Simulation summary

With HISS, we obtain for WMoRu3Ag3 (space group Amm2) a cell volume per atom of 15.4 A^3/atom.
Calculations on Al2NP (space group Pmn21) (on the lattice of Ga2NP) with HSE06 hybrid DFT yield a calculated band-gap energy of 1.03 eV.
With HSE06+BSE, we obtain for ordered Mg0.5Zn0.5Se (space group P3m1) (at 3 GPa) an index of refraction at 589 nm (excitons included) of 2.651.
With r2SCAN0, we obtain for HfSiGe2O8 (space group Cmmm) a calculated direct gap E_g,dir of 5.500 eV.